HSE06-D3(BJ)//r2SCAN+rVV10 run on clean rutile SnO2(110) surface, reaction Sn* + 2 Zn(CH3)2(g) → [2 Zn in Sn's place]* + Sn(CH3)4(g) at a top Sn atom (originally bonded to 5 O), surface unit cell of 1.29 nm² (remark: not checked against measurements; sensitive to the slab's thickness) finished: conversion reaction energy = -2.08 eV